Calculated properties

* Q³ α-cristobalite SiO2(101) surface (4.9 SiOH nm⁻²), band of the O-H stretch of weakly hydrogen-bonded OH bonded to Si (the higher in wavenumber of 2 such; 3 modes per cell) at the reacting site after the step O-SiMe3* + [AlMe2(OiPr)]2 → O-Al2Me3(OiPr)2* + SiMe4 (earlier: SiMe3(NMe2) binds at O-H and loses NMe2 as HNMe2), cell covering 1.6 square nanometres: PBEsol (remark: such values missed their lab check in r2SCAN+rVV10; the product may have lower forms) intensity-weighted band center in the harmonic approximation 3607 cm^-1